Calculated properties

Calculations on GeS [#160] (+1.5% biaxial strain in (0001), no Poisson relaxation) with GGA-PBE yield a strain energy E$_s$ of 3.718 meV/atom and an average of the two in-plane principal stresses (tension taken as positive) of 1.817 GPa. With rSCAN, we obtain for Ga$_2$Al$_2$N$_3$Sb [#6] a D(E) averaged from about 0.2 eV below to about 0.2 eV above E$_F$ of 0.147 states/eV per atom. Calculations on Cu$_2$NiF$_4$ [#74] with PBE+U yield a magnetization M of 0.30 μB per atom. With GGA-PBEsol, we obtain for Mg$_3$ZnO$_4$ [#10] (remark: doubtful: it includes the strain energy of another functional's geometry) a formation energy from the elements of -2.46 eV atom⁻¹.